Formula; Space group; System; Theory; V/N [Å³/atom]
In3GaTeSe3; Cm; +1% uniaxial strain along [001]; PBE+D3(BJ); 30